DFT results

- monoclinic HfO2 in P21/c, pair made of S incorporated on the O sublattice and Y incorporated on the Hf sublattice: HSE06 (remark: S_O–Y_Hf(+7) may not be converged; S_O(+8) may not be converged; the host may rearrange around Y_Hf(+1); a level of S_O–Y_Hf may be missing) association energy (isolated defects minus complex) for Fermi level at the host's own trapped hole's level 1.26 eV
- monoclinic ZrO2 in P21/c, pair made of Hf incorporated on the Zr sublattice and N incorporated on the O sublattice: HSE06 (remark: Hf_Zr–N_O(+5) may not be converged) association energy (isolated defects minus complex) for Hf(Zr)^0 + N(O)^+5 -> (Hf(Zr)–N(O))^+5 0.02 eV
- zircon-type ZrSiO4, pair made of F incorporated on the O sublattice and an O vacancy: r²SCAN (remark: the host may rearrange around F_O(-1)) association energy (isolated defects minus complex) for F(O)^-1 + V(O)^0 -> (F(O)–V(O))^-1 0.46 eV, association energy (isolated defects minus complex) for F(O)^-1 + V(O)^-1 -> (F(O)–V(O))^-2 0.60 eV
- c-Si, pair made of substitutional Au and H at an interstitial site: r²SCAN association energy (isolated defects minus complex) for Au(Si)^0 + H(i)^+1 -> (Au(Si)–H(i))^+1 0.80 eV, association energy (isolated defects minus complex) for Au(Si)^-1 + H(i)^+1 -> (Au(Si)–H(i))^0 1.25 eV, association energy (isolated defects minus complex) for Au(Si)^0 + H(i)^-1 -> (Au(Si)–H(i))^-1 1.40 eV, association energy (isolated defects minus complex) for Au(Si)^-1 + H(i)^-1 -> (Au(Si)–H(i))^-2 1.11 eV
- ordered Hf0.5Zr0.5O2 in Pc, pair made of Mg incorporated on the Hf sublattice and Sc incorporated on the Hf sublattice, ordered alloy phase: PBE0 (remark: the host may rearrange around Mg_Hf(0)) association energy (isolated defects minus complex) for Mg(Hf)^0 + Sc(Hf)^-1 -> (Mg(Hf)–Sc(Hf))^-1 0.98 eV
- 4H-SiC, pair made of C on the Si site and Ti incorporated on the Si sublattice: HSE06 association energy (isolated defects minus complex) for EF at the VBM 0.08 eV, association energy (isolated defects minus complex) for EF at midgap 0.08 eV, association energy (isolated defects minus complex) for EF at the CBM 0.26 eV, association energy (isolated defects minus complex) for neutral defects 0.08 eV
- MgO in Fm-3m, N on O's site next to a vacancy of Mg: r²SCAN (remark: N_O–v_Mg(+5) may not be converged; N_O–v_Mg can rearrange into a lower defect; N_O(+4) may not be converged) association energy (isolated defects minus complex) for N(O)^+4 + V(Mg)^+1 -> (N(O)–V(Mg))^+5 3.86 eV
- cubic diamond (C), pair made of substitutional Si and a vacancy: HSE06 association energy (isolated defects minus complex) for Si(C)^0 + V(C)^+1 -> (Si(C)–V(C))^+1 4.30 eV, association energy (isolated defects minus complex) for Si(C)^0 + V(C)^0 -> (Si(C)–V(C))^0 4.94 eV, association energy (isolated defects minus complex) for Si(C)^0 + V(C)^-1 -> (Si(C)–V(C))^-1 5.75 eV, association energy (isolated defects minus complex) for Si(C)^0 + V(C)^-2 -> (Si(C)–V(C))^-2 8.27 eV
- wurtzite GaN in P63mc, Zn on Ga's site next to interstitial Li: r²SCAN association energy (isolated defects minus complex) for Zn(Ga)^-1 + Li(i)^+1 -> (Zn(Ga)–Li(i))^0 0.74 eV
- HfSiO4 in I41/amd, La on Hf's site next to P on Si's site: r²SCAN (remark: La_Hf–P_Si(-4) has rearranged away from the named sites; some electrons of La_Hf–P_Si(-4) may be the host's own; La_Hf–P_Si(-4) may not be converged; some electrons of P_Si(-3) may be the host's own) association energy (isolated defects minus complex) for La(Hf)^-1 + P(Si)^-3 -> (La(Hf)–P(Si))^-4 -0.43 eV
- zinc-blende InP in F-43m, pair made of Se incorporated on the P sublattice and Se incorporated on the P sublattice: HSE06 association energy (isolated defects minus complex) for Se(P)^+1 + Se(P)^+1 -> (Se(P)–Se(P))^+2 -0.28 eV
- alpha-quartz SiO2, pair made of C incorporated on the O sublattice and Ga incorporated on the Si sublattice: r²SCAN (remark: C_O–Ga_Si(+3) can rearrange into a lower defect; C_O–Ga_Si(+3) may not be converged; C_O–Ga_Si can rearrange into a lower defect; the host may rearrange around C_O–Ga_Si(+3)) association energy (isolated defects minus complex) for C(O)^+2 + Ga(Si)^+1 -> (C(O)–Ga(Si))^+3 5.30 eV
- diamond-cubic Ge, pair made of substitutional N and substitutional P: HSE06 association energy (isolated defects minus complex) for EF at the VBM 0.44 eV, association energy (isolated defects minus complex) for EF at midgap 1.12 eV, association energy (isolated defects minus complex) for EF at the CBM 1.12 eV, association energy (isolated defects minus complex) for neutral defects 1.49 eV
- wurtzite AlN, pair made of O incorporated on the N sublattice and a native N interstitial: PBE0 (remark: the host may rearrange around O_N–N_i(+1)) association energy (isolated defects minus complex) for O(N)^+1 + N(i)^0 -> (O(N)–N(i))^+1 0.30 eV
- α-quartz GeO2 in P3121, N on O's site next to interstitial H: HSE06 (remark: the host may rearrange around H_i(-1)) association energy (isolated defects minus complex) for EF at the CBM 1.46 eV
- beta-Ga2O3, pair made of C incorporated on the O sublattice and N incorporated on the O sublattice: HSE06 association energy (isolated defects minus complex) for C(O)^+3 + N(O)^0 -> (C(O)–N(O))^+3 2.87 eV, association energy (isolated defects minus complex) for C(O)^0 + N(O)^-1 -> (C(O)–N(O))^-1 1.85 eV